GGA-PBE gives Al₂CoNi [P4/mmm, tetragonal] a density of states within about 0.2 eV of the Fermi level of 0.456 states/eV per atom, a mean Fermi velocity of 4.767 10⁵ m/s, a spin polarisation near the Fermi level of 18.22 % and a largest spin moment on one atom of 0.535 μB.